Calculated properties

DFT-PBEsol predicts that the band of the C-C stretch of CH2 bonded to two C (mixed with the bend of CH bonded to two C and Ru; one mode per cell) at the reacting site after the step Ru(chd)(CO)3 → Ru(chd)(CO)2* + CO (chd = 1,3-cyclohexadiene) on α-cristobalite SiO2(101) with 4.9 single silanols per nm² (1.6 nm² cell) (remark: such values missed their lab check in r2SCAN+rVV10; the product may have lower forms) has a harmonic wavenumber of 848 cm-1.